Q: What does ωB97M-V//ωB97X-D3(BJ) give for gaseous Ni(PH3) (name: (phosphine)nickel)?
A: The Ni 4s share of the extra electron's orbital in the relaxed anion is 65 %, the Ni 3d share of the extra electron's orbital in the relaxed anion is 14 %, the H 1s share of the extra electron's orbital in the relaxed anion is 7 %, the share of the extra electron's orbital in the relaxed anion that lies outside the free atoms' occupied shells is 7 % and the root-mean-square radius of the extra electron's orbital in the relaxed anion is 2.4 Å.

Task: estimate the ωB97M-V//ωB97X-D3(BJ) result for gaseous Ni(CNMe) (name: (methyl isocyanide)nickel) (remark: spin-contaminated).
Answer: Ni 4s share of the extra electron's orbital in the relaxed anion 47 %, Ni 3d share of the extra electron's orbital in the relaxed anion 10 %, C 2s share of the extra electron's orbital in the relaxed anion 8 %, share of the extra electron's orbital in the relaxed anion that lies outside the free atoms' occupied shells 33 % and root-mean-square radius of the extra electron's orbital in the relaxed anion 2.3 Å